Computed values

- hexagonal TiW₂CN₂ [No. 187]: DFT (PBE) density of states within about 0.2 eV of the Fermi level 0.249 states/eV per atom
- hexagonal niobium phosphide (NbP) [No. 187], (112̄0) slab, 11.5 Å thick: DFT (r2SCAN) density of states within about 0.2 eV of the Fermi level 0.426 states/eV per atom
- zinc-blende SnGe: DFT (PBEsol) (remark: doubtful) density of states within about 0.2 eV of the Fermi level 0.064 states/eV per atom
- CsCl-type RuTi(110) surface, 4.3 Å thick: DFT (r2SCAN) density of states within about 0.2 eV of the Fermi level 0.716 states/eV per atom
- palladium ditelluride (PdTe₂), film with its surfaces parallel to the (101̄0) planes, ~11 Å thick, outermost Te replaced by S: DFT (PBE) density of states within about 0.2 eV of the Fermi level 0.420 states/eV per atom
- pyrite-type palladium diselenide(100) surface, 9.3 Å thick: DFT-LDA density of states within about 0.2 eV of the Fermi level 0.411 states/eV per atom
- orthorhombic TaNb₂CN₂(010) surface [No. 44], 4.4 Å thick: DFT (PBE) density of states within about 0.2 eV of the Fermi level 0.359 states/eV per atom
- indium (In), film with its surfaces parallel to the (0001) planes, with a thickness of about 14 Å: DFT (PBEsol) density of states within about 0.2 eV of the Fermi level 0.498 states/eV per atom
- monoclinic MoReS₄ [No. 9], 2D slab, layer count 1: rev-vdW-DF2 density of states within about 0.2 eV of the Fermi level 0.534 states/eV per atom
- AlB2-type ZrB2 [P6/mmm], (11-20) surface, 9.4 Å film: DFT (r2SCAN) (remark: doubtful: the k-mesh, or the interpolation on it, may be too coarse) density of states within about 0.2 eV of the Fermi level 0.397 states/eV per atom
- molybdenum monocarbide (MoC), film with its surfaces parallel to the (112̄0) planes, ~7 Å thick, outermost C replaced by P: DFT-LDA density of states within about 0.2 eV of the Fermi level 0.582 states/eV per atom
- eta-AuSn4 [Ccce], (001) surface, 13.0 Å film: DFT (PBEsol) (remark: doubtful) density of states within about 0.2 eV of the Fermi level 0.477 states/eV per atom
- AuCu2Sn [Cmcm], (001) surface, 8.8 Å film: DFT (PBEsol) (remark: doubtful) density of states within about 0.2 eV of the Fermi level 0.319 states/eV per atom
- tetragonal LaIrSi₃(100) surface [No. 107], 4.3 Å thick: PBEsol+SOC density of states within about 0.2 eV of the Fermi level 0.658 states/eV per atom
- ZrPtGe2 [Pmn21]: DFT (PBEsol) density of states within about 0.2 eV of the Fermi level 0.410 states/eV per atom
- LiAgTa2Te6 [C2/m]: DFT (r2SCAN) (remark: doubtful) density of states within about 0.2 eV of the Fermi level 0.117 states/eV per atom